r2SCAN+rVV10 predicts that CdPdH2F8 (space group C2/m, #12) has a Cd 4d orbital occupancy per atom of 10, a centre of gravity of the occupied Cd 4d states with respect to the top of the valence band of -5.79 eV, a Pd 4d orbital occupancy per atom of 7.5, a centre of gravity of the occupied Pd 4d states with respect to the top of the valence band of -3.39 eV, a H 1s orbital occupancy per atom of 0.3 and a centre of gravity of the occupied H 1s states with respect to the top of the valence band of -6.55 eV. r2SCAN+rVV10 shifted to the HSE06 gap predicts that MgGa2Cl8 (space group C2/c, #15) has a refractive index in the long-wavelength limit of 1.72, an ion-clamped dielectric constant of 2.97, a refractive index n (λ = 589 nm) of 1.75, a birefringence in the long-wavelength limit of 0.026, a Δn(589 nm) of 0.028 and an Abbe number of 44. r2SCAN meta-GGA predicts that CrNi2Ir2 (space group Immm, #71) has a mean Bader charge on chromium atoms of 1.02 e, a mean Bader charge on nickel atoms of 0.15 e and a mean Bader charge on iridium atoms of -0.66 e. r2SCAN meta-GGA predicts that LiBaZr2F11 (space group I4/m) has an electron band mass of 47.00 m0. r2SCAN+U+rVV10 predicts that BiCrO4 (space group P2/c) has an O 2p orbital occupancy per atom of 4.8 and a band center ε_2p − E_F of occupied O states of -4.35 eV. HSE06 hybrid DFT gives CdP2O6 (space group C2/c) a calculated direct band gap of 6.14 eV and a calculated band gap in the presence of spin-orbit coupling of 6.14 eV. r2SCAN+rVV10 predicts that Y2Se2S (space group Immm, #71) has an incompressibility of 51 GPa. r2SCAN meta-GGA predicts that Ag2Au2Bi (space group C2/m, #12) has a nearest-neighbour spacing d(Au–Au) of 2.89 angstrom, a nearest-neighbour spacing d(Ag–Ag) of 2.93 angstrom and a nearest-neighbour bond length d(Au–Bi) of 3.04 angstrom.